When the gas-phase reaction In(triaz) → In + triaz (triaz: 1,3-diisopropyltriazenido) is calculated with PBE0-D3(BJ) (remark: not checked against measurements; spin-orbit coupling is treated only roughly), the BDE_298 is 285.6 kJ mol⁻¹ and the reaction entropy change at 298 K, 1 bar is 130 J/(mol K).

We ran PBE0-D3(BJ) on the gas-phase reaction Si(nPr)(NMe2)3 → Si(NMe2)3 + nPr and found that its BDE_298 is 353.1 kJ mol⁻¹ and its reaction entropy change at 298 K, 1 bar is 217 J/(mol K).

We ran PBE0-D3(BJ) on the gas-phase reaction Sn(OAc)2 → Sn(OAc) + OAc (remark: not checked against measurements) and found that its BDE_298 is 386.6 kJ mol⁻¹ and its reaction entropy change at 298 K, 1 bar is 188 J/(mol K).

We ran ωB97M-V//PBE0-D3(BJ) on the gas-phase reaction V(NtBu)I3 → V(NtBu)I2 + I (remark: unsure, as CCSD(T) disagrees) and found that its BDE_298 is 169.9 kJ mol⁻¹, its Gibbs energy change on reaction at 298 K and 1 bar is 122 kJ mol⁻¹, its Gibbs energy change on reaction at 500 K and 1 bar is 88 kJ mol⁻¹ and its Gibbs energy change on reaction at 700 K and 1 bar is 55 kJ mol⁻¹.

When the gas-phase reaction In(OtBu)3 → In(OtBu)2 + OtBu is calculated with PBE0-D3(BJ) (remark: not checked against measurements), the BDE_298 is 285.1 kJ mol⁻¹ and the reaction entropy change at 298 K, 1 bar is 205 J/(mol K).

When the gas-phase reaction Ni(PMe3)2 → Ni(PMe3) + PMe3 is calculated with ωB97M-V//PBE0-D3(BJ) (remark: this method missed its lab check; unsure, as CCSD(T) disagrees; spin-contaminated; a ground state's spin is unsure), the BDE_298 is 172.4 kJ mol⁻¹, the Gibbs energy change on reaction at 298 K and 1 bar is 123 kJ mol⁻¹, the Gibbs energy change on reaction at 500 K and 1 bar is 88 kJ mol⁻¹ and the Gibbs energy change on reaction at 700 K and 1 bar is 52 kJ mol⁻¹.

When the gas-phase reaction Si(nBu)Cl3 → SiCl3 + nBu is calculated with PBE0-D3(BJ), the BDE_298 is 365.4 kJ mol⁻¹ and the reaction entropy change at 298 K, 1 bar is 199 J/(mol K).

We ran ωB97M-V//PBE0-D3(BJ) on the gas-phase reaction SnCl3(OCH2CF3) → SnCl3 + OCH2CF3 (remark: not checked against measurements) and found that its BDE_298 is 305.7 kJ mol⁻¹, its Gibbs energy change on reaction at 298 K and 1 bar is 249 kJ mol⁻¹, its Gibbs energy change on reaction at 500 K and 1 bar is 207 kJ mol⁻¹ and its Gibbs energy change on reaction at 700 K and 1 bar is 166 kJ mol⁻¹.

We ran CCSD(T)//PBE0-D3(BJ) on the gas-phase reaction GeH2(C2H4) → GeH2 + C2H4 (remark: not checked against measurements) and found that its BDE_298 is 74.1 kJ mol⁻¹.

When the gas-phase reaction Y(NHMe)3 → Y(NHMe)2 + NHMe is calculated with r2SCAN-D4//PBE0-D3(BJ) (remark: not checked against measurements), the BDE_298 is 345.1 kJ mol⁻¹.

When the gas-phase reaction SbCl2(OH) → SbCl2 + OH is calculated with ωB97M-V//PBE0-D3(BJ) (remark: not checked against measurements), the BDE_298 is 352.5 kJ mol⁻¹, the Gibbs energy change on reaction at 298 K and 1 bar is 308 kJ mol⁻¹, the Gibbs energy change on reaction at 500 K and 1 bar is 278 kJ mol⁻¹ and the Gibbs energy change on reaction at 700 K and 1 bar is 248 kJ mol⁻¹.

When the gas-phase reaction InBr2 → InBr + Br is calculated with PBE0-D3(BJ) (remark: not checked against measurements), the BDE_298 is 150.9 kJ mol⁻¹ and the reaction entropy change at 298 K, 1 bar is 102 J/(mol K).

When the gas-phase reaction CH3I → CH2I + H is calculated with ωB97M-V//PBE0-D3(BJ), the BDE_298 is 422.6 kJ mol⁻¹, the Gibbs energy change on reaction at 298 K and 1 bar is 385 kJ mol⁻¹, the Gibbs energy change on reaction at 500 K and 1 bar is 358 kJ mol⁻¹ and the Gibbs energy change on reaction at 700 K and 1 bar is 330 kJ mol⁻¹.

When the gas-phase reaction Sn(NMe2)2 → Sn(NMe2) + NMe2 is calculated with ωB97M-V//PBE0-D3(BJ) (remark: not checked against measurements), the BDE_298 is 247.1 kJ mol⁻¹, the Gibbs energy change on reaction at 298 K and 1 bar is 193 kJ mol⁻¹, the Gibbs energy change on reaction at 500 K and 1 bar is 155 kJ mol⁻¹ and the Gibbs energy change on reaction at 700 K and 1 bar is 118 kJ mol⁻¹.

We ran r2SCAN-D4//PBE0-D3(BJ) on the gas-phase reaction AlHI2 → AlI2 + H (remark: not checked against measurements) and found that its BDE_298 is 316.7 kJ mol⁻¹.

When the gas-phase reaction PdCl2(cod) → PdCl(cod) + Cl (cod: 1,5-cyclooctadiene) is calculated with PBE0-D3(BJ) (remark: not checked against measurements), the BDE_298 is 286.5 kJ mol⁻¹ and the reaction entropy change at 298 K, 1 bar is 155 J/(mol K).